Calculated properties

At the DFT (r2SCAN) level, La8Ga2Sn (space group C2/m) shows a mean atomic volume of 31.2 Å3/atom.

According to r2SCAN+rVV10, SrSn2Sb2 (space group R-3m, No. 166) has a mean atomic volume of 32.1 Å3/atom.

At the r2SCAN+U level, vanadium(III) sulfate (V2(SO4)3) (space group C2/c, No. 15) shows a mean atomic volume of 11.8 Å3/atom.

At the DFT (r2SCAN) level, Zr2PbC (space group P63/mmc, No. 194) shows a mean atomic volume of 18.7 Å3/atom.

According to DFT (r2SCAN), Nb2GaSb3 (space group P-4m2) has a mean atomic volume of 20.4 Å3/atom.

At the DFT (r2SCAN) level, Ca2Ag12Ga5 (space group R-3m, No. 166) shows a mean atomic volume of 18.8 Å3/atom.

According to DFT (r2SCAN), YFeGe3 (space group I4mm) has a mean atomic volume of 17.7 Å3/atom.

At the r2SCAN+rVV10 level, Cs6Au3BrCl2 (space group C2/m) shows a mean atomic volume of 44.4 Å3/atom.

At the DFT (r2SCAN) level, La2HfCo9 (space group R-3m, No. 166) shows a mean atomic volume of 14.8 Å3/atom.

According to DFT (r2SCAN), CrMnAlB2 (space group Amm2, No. 38) has a mean atomic volume of 9.4 Å3/atom.

According to DFT (r2SCAN), Ca2Lu2Sn2O (space group I4/mmm, No. 139) has a mean atomic volume of 24.9 Å3/atom.

According to DFT (r2SCAN), ZrCoBN (space group P4/nmm, No. 129) has a mean atomic volume of 10.1 Å3/atom.